DFT results

r²SCAN predicts that a vacancy of O next to interstitial H in alpha-quartz SiO2 (P3221) (charge -1, atom: Si with 1 H at 1.53 Å, 3 O at 1.69 to 1.77 Å and 1 Si at 2.43 Å, 1.2 Å from the defect) has a Si Bader charge q (ground state) of 2.79 e and a shift in the QTAIM atomic charge of Si from its value in the defect-free crystal of -0.44 e. r²SCAN predicts that Si on Hf's site next to interstitial H in HfZrO4 (Pc) (polar orthorhombic phase, Hf and Zr in alternate (001) planes, charge -1, atom: Si with 1 H at 1.40 Å and 3 O at 1.64 to 1.66 Å, part of the defect) has a Si Bader charge q (ground state) of 3.02 e. r²SCAN gives a defect pair of a Si monovacancy and antisite O on the N sublattice in sinoite (Si2N2O) (charge +1, atom: Si with 2 O at 1.62 to 1.63 Å and 2 N at 1.71 to 1.73 Å, 1.6 Å from the defect) a Si Bader charge q (ground state) of 3.16 e and a shift in the QTAIM atomic charge of Si from its value in the defect-free crystal of 0.03 e. r2SCAN on r2SCAN+rVV10 geometries gives a surface Si atom (bonded to 4 Ni, and to Si of the adsorbate; 0.1 Å above the adsorbate-free surface's top heavy atom) beside reacted SiH(NMe2)3 (split into C6H18N3Si (on Si) and H (on Ni)) on bare (010) surface of NiSi (space group Pnma, b < a and b < c) (adsorbed at an areal density of 0.89/nm²) (remark: the thin slab distorts; the surface is metastable, as it has a lower form; other products may be lower) a ground-state QTAIM charge of Si of 0.55 e and a Si Bader charge (core-hole state, incl. hole charge) of -0.60 e. r2SCAN (VASP) predicts that Si_P at the (110) APB in GaP (F-43m, #216) (translated along the interface relative to the ideal geometry, total charge -1) has a net atomic charge of Si from Bader analysis, site nearest the fault plane of 0.3 e, a minimum Si–P separation for the site nearest the fault plane of 2.262 angstrom, an off-site shift Δr(Si) at the site closest to the fault of 0.02 angstrom, a Bader charge of Si far from the fault of -0.1 e, a shortest Si–Ga bond length far from the fault of 2.349 angstrom and an off-site shift Δr(Si) at a site remote from the fault of 0.01 angstrom. r²SCAN gives a substitutional Si atom in Ta (P42/mnm, #136) (lowest-energy inequivalent site) a Si Bader charge of -1.22 e, an atomic magnetic moment of silicon of 0.0 μB, a relaxation volume ΔV_rel of -7.5 Å3 and a minimum Si-Ta distance of 2.72 angstrom. r2SCAN on r2SCAN+rVV10 geometries predicts that a Si atom (bonded to 2 Cl, and to 3 Cu of the surface) of intact adsorbed SiCl2 on bare Cu(111) (coverage 1.14 per nm²) (remark: at best metastable, as a reacted form is lower) has a ground-state QTAIM charge of Si of 1.54 e, a Si Bader charge (core-hole state, incl. hole charge) of 0.75 e and a core-hole-induced increase in the adsorbate's Bader electron count (overestimates CT) of 1.36. r²SCAN gives a defect pair of a N interstitial and P incorporated on the C sublattice in 4H-SiC (4H phase, q = 0, C lattice site with 4 C–Si distances of 1.88–1.90 Å) a Bader atomic charge at a single Si site (distance to defect centre: 2.6 Å) of 2.82 e, a Bader atomic charge at a single Si site (distance to defect centre: 3.1 Å) of 2.68 e, a Bader atomic charge at a single Si site (distance to defect centre: 3.3 Å) of 2.67 e, a Bader atomic charge at a single C site (distance to defect centre: 3.5 Å) of -2.75 e, a Bader atomic charge at a single Si site (distance to defect centre: 3.7 Å) of 2.75 e and a Bader atomic charge at a single C site (distance to defect centre: 3.8 Å) of -2.73 e. r2SCAN on r2SCAN+rVV10 geometries predicts that a Si atom (in C4H13N2Si; bonded to H and 2 N, and to Si of the surface) of the adsorbed product of the step Si-H* + SiH(NMe2)3 → Si-SiH(NMe2)2* + HNMe2 on silicon (100) surface in the 2×1 reconstruction with one hydrogen atom bonded to each dimer atom (adsorbed at an areal density of 0.85/nm²) (remark: the product may have lower forms) has a ground-state QTAIM charge of Si of 2.33 e, a Si Bader charge (core-hole state, incl. hole charge) of 1.58 e and a core-hole-induced increase in the adsorbate's Bader electron count (overestimates CT) of 0.90. r2SCAN on r2SCAN+rVV10 geometries predicts that a Si atom (bonded to 3 O of the surface) of reacted SiH2 (split into Si (on O) and 2 × H (on Al)) on pristine α-Al2O3(0001) (adsorbed at an areal density of 0.73/nm²) (remark: other products may be lower) has a ground-state QTAIM charge of Si of 1.67 e, a Si Bader charge (core-hole state, incl. hole charge) of 1.94 e and a core-hole-induced increase in the adsorbate's Bader electron count (overestimates CT) of 0.73. r2SCAN on r2SCAN+rVV10 geometries gives a Si atom (in C3H9Si; bonded to 3 C, and to O of the surface) of the adsorbed product of the step O-H* + SiMe3(NMe2) → O-SiMe3* + HNMe2 on hydroxylated anatase TiO2(001) surface (4.7 terminal OH/nm²) (adsorbed at an areal density of 0.78/nm²) (remark: the real surface's full reconstruction is left out; the product may have lower forms) a ground-state QTAIM charge of Si of 2.90 e, a Si Bader charge (core-hole state, incl. hole charge) of 2.18 e and a core-hole-induced increase in the adsorbate's Bader electron count (overestimates CT) of 0.22. r2SCAN on r2SCAN+rVV10 geometries gives a surface Si atom (bonded to Si and 2 Ge, and to Si of the adsorbate; 0.1 Å below the adsorbate-free surface's top heavy atom) beside the adsorbed product of the step Si-H* + SiH2Cl2 → Si-SiH2Cl* + HCl on dimerized (100) surface of Si0.5Ge0.5 with (2×1) periodicity and one hydrogen atom adsorbed on each dimer atom (adsorbed at an areal density of 0.82/nm²) (remark: one random arrangement of the alloy; the product may have lower forms) a ground-state QTAIM charge of Si of 0.27 e and a Si Bader charge (core-hole state, incl. hole charge) of -1.09 e. r²SCAN gives Si incorporated on the C sublattice in Ta2C (P-3m1, #164) a Si Bader charge of -0.99 e, an atomic magnetic moment of silicon of 0.0 μB, a relaxation volume ΔV_rel of 11.4 Å3 and a minimum Si-Ta distance of 2.35 angstrom. r2SCAN on r2SCAN+rVV10 geometries predicts that a Si atom (bonded to 2 H and 2 N) of gaseous bis(tert-butylamino)silane (SiH2(NHtBu)2) (single molecule in vacuum) has a ground-state QTAIM charge of Si of 2.88 e and a Si Bader charge (core-hole state, incl. hole charge) of 2.44 e. r2SCAN on r2SCAN+rVV10 geometries gives a Si atom (bonded to 3 H and N, and to O of the surface) of intact adsorbed trisilylamine on am-InGaZnO4 with a surface OH concentration of 6.9 per nm² (adsorbed at an areal density of 0.86/nm²) (remark: one small patch, and a learned potential made the glass; the surface is metastable, as it has a lower form; at best metastable, as a reacted form is lower) a ground-state QTAIM charge of Si of 2.79 e, a Si Bader charge (core-hole state, incl. hole charge) of 2.16 e and a core-hole-induced increase in the adsorbate's Bader electron count (overestimates CT) of 0.21. r2SCAN on r2SCAN+rVV10 geometries predicts that a surface Si atom (bonded to 3 Co, and to N of the adsorbate; 0.1 Å above the adsorbate-free surface's top heavy atom) beside intact adsorbed ZrCp(NMe2)3 on bare CoSi2(111) slab whose topmost trilayer is Si–Co–Si (adsorbed at an areal density of 0.91/nm²) has a ground-state QTAIM charge of Si of 0.93 e and a Si Bader charge (core-hole state, incl. hole charge) of 0.08 e.